gas-phase electron-impact dissociative ionization MoF₂(NH₂) + e⁻ → F⁺ + MoF(NH₂) + 2e⁻ by B2GP-PLYP-D3(BJ)//ωB97X-D3(BJ) (remark: not checked against measurements) -> Eth (thermochemical, 0 K) 22.87 eV